Task: estimate the vdW-DF-cx result for Co2InSn2Pb (Cmmm) (remark: doubtful: it includes the strain energy of another functional's geometry).
Answer: energy of mixing from CoInSn and CoSnPb in the P4/mbm structure 1.189 meV/atom